Simulation summary

Task: estimate the PET-OMAD-S (machine-learned potential) result for B20 rhenium monosilicide.
Answer: Hill shear modulus 95.50 GPa, Hill Young's modulus E_H 253.5 GPa, C11 324.7 GPa, C12 204.2 GPa, C44 130.1 GPa and Poisson's ratio (Voigt–Reuss–Hill average) 0.327

Q: What does DFT-PBEsol give for ordered Hf0.25Zr0.75C (No. 221)?
A: The longitudinal sound velocity v_l (polycrystalline) is 7.601 km/s, the transverse elastic wave velocity in the polycrystal is 4.621 km/s and the Debye temperature (elastic) is 653.1 K.